First-principles data

formula & case & functional & remark & Fermi-level-independent charge state in the band gap of amorphous InGaZn$_4$O$_7$ [e] \\
\hline
a-Al$_2$O$_3$/a-InGaZn$_4$O$_7$ interface with a nearby oxygen vacancy & 1.9 Å from interface 1 in a-Al$_2$O$_3$, coordinated by 4 Al & HSE06 & one site in one model; shallow levels aren't counted; a lower structure may be missing & 2 \\